Calculated properties

SnGeSe2 (space group Cm), neutral Sn vacancy (site 2 of 4), 48-atom cell, from the pure elements by PET-MAD-S 1.6 (machine-learned potential) (remark: doubtful: the cells may differ in a second way, such as a distortion that only some of them made, so their differences needn't come from the stated change) => formation enthalpy 0.19 eV